| compound | theory | remark | result |
|---|---|---|---|
| TiRe(110) deposited on FeAl3Si2(110) | r2SCAN+rVV10 | - | W_sep 4.14 J m-2; minimum interfacial distance 2.41 Å; ΔΦ (film relative to the substrate) 0.20 eV |
| LaCuOSe(101) deposited on hexagonal GaN(10-10) | r2SCAN+rVV10 with HSE06 band edges | - | valence band offset E_v(film) − E_v(substrate) 1.64 eV; conduction band offset E_c(film) − E_c(substrate) 1.06 eV |
| amorphous SiO2/largely crystalline HfO2 with a mixed oxide layer of 75% Rb and 25% Ti | r2SCAN with HSE06's opening | a learned potential made the glass | calculated slab band gap 4.163 eV |
| PdGe(101) deposited on Ta2Si(112) | r2SCAN+rVV10 | - | W_sep 3.37 J m-2; minimum interfacial distance 2.50 Å; ΔΦ (film relative to the substrate) 0.91 eV |